Compound & System & Method & Remark & Result \\
\hline
2×1-reconstructed Si(100) slab with both atoms of every dimer singly H-terminated & surface Si atom (bonded to 3 Si, and to O of the adsorbate; level with the adsorbate-free surface's top heavy atom) beside reacted acetylacetone (enol) (turned into C5H9O2 (with H from the slab, on Si)), coverage = 0.85/nm2 & r2SCAN on r2SCAN+rVV10 geometries & other products may be lower & Bader charge of Si (ground state) 0.85 e; Bader charge of Si (with the core hole, counting its charge) -0.26 e \\
a-InGaZnO4 obtained at a quenching rate of 3 K ps⁻¹ & O atom (bonded to 3 In and 1 Ga; 4.00 Å from the defect) at interstitial H (charge -1; as H on metal; nearest metals Ga at 1.7 Å, Zn at 1.9 Å, Ga at 2.4 Å, Ga at 2.6 Å and Ga at 3.2 Å) & r²SCAN & such values missed their lab check; a learned potential made the glass; usually not the lowest form at this charge & quadrupole coupling C_Q of ¹⁷O -2.66 MHz; field-gradient asymmetry η 0.15 \\
HfO2:Sn (Pca2₁, Sn on 25% of cation sites) & stress-free, one Hf24Sn8O64 SQS, monodomain, 1 = long axis, 3 = polarization direction with fluorite as the nonpolar reference & r2SCAN+rVV10 & not checked against measurements & elastic constant C11 175 GPa; elastic constant C22 376 GPa; elastic constant C33 354 GPa; elastic constant C23 101 GPa; elastic constant C13 7 GPa; elastic constant C12 70 GPa \\
β-gallia & C_O, charge +3, spin 1/2, on the O site with 3 Ga at a mean 1.91 Å, about C1 symmetry, nucleus: Ga with 4 O at 1.79 to 1.95 Å, 2.59 Å from the atom with the most spin & HSE & this charge is never the stable one; the isotropic part lacks core polarization & isotropic ⁶⁹Ga hyperfine coupling a 96.4 MHz; axial ⁶⁹Ga hyperfine coupling b (A∥ = a + 2b) 5.96 MHz \\